derived from G0W0 from HSE06 run on anti-K2NiF4-type Sr4Sb2O finished: widening of HSE06's gap by G0W0 = 0.59 eV
DFT-r2SCAN run on Nb5N6 in P63/mcm, (10-12) surface plane finished: surface energy = 1.98 J/m2